tetragonal SrFe2SiP (I4mm); MACE-MPA-0 (machine-learned potential); formation energy from the elements -0.6 eV atom⁻¹
tetragonal Sr2CuAg (P4/mmm); r2SCAN; formation energy from the elements -0.1 eV atom⁻¹
KNbS2 (P-6m2); SCAN (remark: doubtful: it includes the strain energy of another functional's geometry); formation energy from the elements -1.4 eV atom⁻¹
monoclinic WMo2S2Se4 (Cm); rVV10; formation energy from the elements -0.7 eV atom⁻¹
trigonal Sc2Te (P-3m1); revTPSS; formation energy from the elements -0.7 eV atom⁻¹
trigonal InAuZrCl6 (P3m1); TM; formation energy from the elements -1.2 eV atom⁻¹
triclinic NaAlP2Se3S3 (P1); PET-MAD-S 1.6+D3(BJ) (machine-learned potential); formation energy from the elements -0.7 eV atom⁻¹
hexagonal Ti2MoC2Si (P-6m2); LDA; formation energy from the elements -0.7 eV atom⁻¹
tetragonal Fe8B3C (P422); SCAN (remark: doubtful: it includes the strain energy of another functional's geometry); formation energy from the elements -0.1 eV atom⁻¹
IrPdNi2Si2 (P4mm); SevenNet-l3i5 (machine-learned potential); formation energy from the elements -0.6 eV atom⁻¹
NaSbTe2 (R-3m); PET-OMat-S (machine-learned potential); formation energy from the elements -0.5 eV atom⁻¹
hexagonal Zr6PtSi2 (P-62m); PET-MAD-S 1.6 (machine-learned potential); formation energy from the elements -0.7 eV atom⁻¹